First-principles data

According to r²SCAN, MgO$_3$Sn$_2$ (space group Pmn2$_1$) (biaxially strained by -1% in the (001) plane) has an onset energy of strong light absorption (abs. coeff. 10/μm) of 1.993 eV, a spectral reflectance at 589 nm of 25.75 %, a refractive index n (λ = 589 nm) of 2.882, a k (589 nm) of 0.674, a refractive index n (λ = 193 nm) of 1.746 and a k (193 nm) of 0.980.
At the CHGNet 0.3.0 (machine-learned potential) level, uranous-uranic oxide (U$_3$O$_8$) (space group P$\bar{3}$1m) (strained +1.8% in shear between [1$\bar{1}$00] and [11$\bar{2}$0]) shows an energy difference ΔE with respect to the unstrained lattice of 0.792 meV atom⁻¹ and a shear stress σ$_s$ of 1.016 GPa.
At the PBEsol+DMFT level, Heusler NbCo2Al (space group Fm-3m) (-1.5% uniaxial strain along [001]) shows a computed band-gap energy of 0.00 eV.
According to PET-MAD-S 1.6+D3(BJ) (machine-learned potential), In2Ga3Al3As8 (space group P3m1) (P3m1 order with 20% unlike pairs) has a formation energy of -0.45 eV per atom.
According to GGA-PBEsol, CCoIr$_2$Mg (space group P4/mmm) has an average volume per atom of 12.3 Å^3/atom.
According to HSE, AgCo$_3$In$_2$Ni$_2$ (space group R3m) has a mean density of states in a window of roughly ±0.2 eV centred on E$_F$ of 0.277 states/eV per atom, a degree of spin polarisation around E$_F$ of -16.77 % and a maximum local spin moment of 1.994 μB.
According to SevenNet-0 (machine-learned potential), GeSi$_2$ (space group P$\bar{3}$m1) (biaxially strained by -1.2% in the (0001) plane) has an energy difference ΔE with respect to the unstrained lattice of 2.838 meV atom⁻¹ and a mean biaxial stress (tension positive) of -1.809 GPa.
According to PET-OMat-S+D3(BJ) (machine-learned potential), Br$_6$K$_2$Pb (space group I4/m) has a formation energy of -1.34 eV per atom.
At the r²SCAN level, Mg$_2$S$_4$SeZn$_3$ (space group I$\bar{4}$m2) shows a m$_e$* of 0.22 m_e.
At the evGW0@r2SCAN level, AlGaInSb$_3$ (space group Cm) (+3% [001] uniaxial strain, lateral dimensions fixed) shows a computed band-gap energy of 0.91 eV.
At the r2SCAN+rVV10 level, AlNTi$_2$ MAX phase shows an average volume per atom of 13.0 Å^3/atom.
At the PET-OMat-S (machine-learned potential) level, Cu$_2$InRhSc$_4$ (space group R$\bar{3}$m) (strained +4.5% in shear between [0001] and [1$\bar{1}$00]) shows an energy difference ΔE with respect to the unstrained lattice of 4.073 meV atom⁻¹ and a shear stress σ$_s$ of 1.551 GPa.
According to HSE, NaCa2BiO5 (space group Immm) (remark: doubtful: two programs disagree under PBEsol) has a computed band-gap energy of 2.95 eV.
At the LDA level, Ni2Co5Cu (space group Cmmm) shows an average volume per atom of 10.1 Å^3/atom.
At the rev-vdW-DF2 level, Bi$_2$Pb$_2$S$_5$ (space group P$\bar{3}$m1) (P$\bar{3}$m1 configuration, 29% heteroatomic pairs) shows an a-axis length of 4.107 Å, a c of 16.17 Å, a ρ$_{calc}$ of 6.982 g/cm³ and an average nearest-neighbor distance of 2.866 Å. Experimentally, Bi2Pb2S5 (cosalite, Pnma) has a density of 7.12 g/cm³ (calculated from unit cell, X-ray).
According to HSE, Bi$_4$Hf$_5$ (space group I4/m) (biaxially strained by +0.8% in the (001) plane) has a mean density of states in a window of roughly ±0.2 eV centred on E$_F$ of 0.687 states/eV per atom, an energy difference ΔE with respect to the unstrained lattice of 1.126 meV atom⁻¹ and a mean biaxial stress (tension positive) of 0.948 GPa.